DFT results

We ran r2SCAN+rVV10 on cubic HgAgLu2 (Fm-3m) and found that its volume is 22.5 Å^3/atom. We ran HSE06 hybrid DFT on wurtzite cadmium(II) selenide (P6_3mc) and found that its calculated band-gap energy is 1.54 eV. When it is measured, the band gap is 1.74 eV (hexagonal).